First-principles data

We ran ωB97M-V/SMD//B3LYP-D4 on the intermediate for Ga-N bond breaking in GaN wet etching by aqueous F⁻ (cluster model Ga(NH₂)₂(NH₃)-NHGa(NH₂)₂(NH₃)) (3 further explicit waters, etchant at 1 mol/L, a path on which the metal first binds the new group; at this point: with the bond whole and a new group other than water on the metal) and found that its WBI(Ga–N_leaving) is 0.42, its central Ga atomic charge (IAO) is 1.20 e and its IAO charge on the leaving N is -0.94 e.

We ran ωB97M-V/SMD//B3LYP-D4 on the intermediate in the aqueous cleavage of the Ga-N bond of Ga(NH2)2(NH3)-NHGa(NH2)2(NH3) (a cluster model of GaN) by HF2⁻ (3 further explicit waters, etchant at 1 mol/L, a path on which the metal first binds the new group; at this point: with the bond whole and a new group other than water on the metal) and found that its WBI(Ga–N_leaving) is 0.46, its central Ga atomic charge (IAO) is 1.20 e and its IAO charge on the leaving N is -0.92 e.

We ran ωB97M-V/SMD//B3LYP-D4 on the second intermediate (Int2) for HF₂⁻ attack on GaF₂(H₂O)-NHGa(OH)₂(H₂O) (a cluster representing GaN) leading to Ga–N bond rupture in water (3 further explicit waters, etchant at 1 mol/L, a path on which the metal first binds the new group; at this point: with the bond whole and a new group other than water on the metal) and found that its WBI(Ga–N_leaving) is 0.49, its central Ga atomic charge (IAO) is 1.42 e and its IAO charge on the leaving N is -0.95 e.